Within DFT (PBEsol), the (11-20) surface of SrBiO3 (space group R-3) (12.2 Å film) is found to have a calculated band gap of 1.0 eV.
Within DFT-LDA, MgHgZn2S4 (space group R3m) is found to have a calculated band gap of 1.0 eV.
Within DFT (r2SCAN), the (11-20) facet of Hg2Zn2SeTe3 (space group P3m1) (6.6 Å thick) is found to have a calculated band gap of 1.7 eV.
Within HISS, the (110) facet of Pt2Ni3Al5 (space group P4/mmm) (6.3 Å thick) is found to have a calculated band gap of 0.0 eV.
Within DFT (PBEsol), the (10-10) facet of CaAu2AgZn2 (space group P-3m1) (7.7 Å thick) is found to have a calculated band gap of 0.0 eV.
Within hybrid DFT (HSE06), the (110) facet of Mg4HfAg5 (space group P4/mmm) (9.0 Å thick) is found to have a calculated band gap of 0.0 eV.
The (010) facet of BaO6Cl2 (space group Fdd2) (13.3 Å thick) was studied in hybrid DFT (HSE06), where its calculated band gap equals 7.1 eV.
The (110) facet of Ti2V2Mn (space group I4/mmm) (6.4 Å thick) was studied in DFT (PBEsol), where its calculated band gap equals 0.0 eV.
A (010) film of TlCdSb (about 10 Å thick, with Hg for the outermost Tl) was studied in hybrid DFT (HSE06), where its calculated band gap equals 0.0 eV.
Within HISS, tin ditelluride (space group P4_2/nmc) is found to have a calculated band gap of 0.7 eV.
Within vdW-DF-cx, the (100) facet of ZrIrP (space group Pnma) (16.2 Å thick) is found to have a calculated band gap of 0.0 eV.
Within hybrid DFT (HSE06), Ag3Br3Cl2 (space group Cm) is found to have a calculated band gap of 0.0 eV.